DFT results

Task: estimate the r2SCAN result for an In atom (bonded to 5 O; 3.93 Å from the defect) at interstitial H (charge -1; as H on metal; nearest metals Ga at 1.6 Å, In at 2.9 Å, Zn at 2.9 Å, In at 3.1 Å and Zn at 3.1 Å) in InGaZnO₄ (amorphous, low density, 4.75 g/cm³) (remark: such values missed their lab check, which had only other elements; a learned potential made the glass; the structure isn't a minimum in HSE06; usually not the lowest form at this charge; includes a lasting rearrangement of the glass).
Answer: ¹¹⁵In C_Q -162 MHz and EFG asymmetry parameter η 0.38